Computed values

We ran LDA on Y2Se2Te (Immm) and found that its calculated minimum direct band gap is 1.613 eV.
When C6N6O3 (P6_3/m) is calculated with rVV10, the calculated minimum direct band gap is 2.146 eV.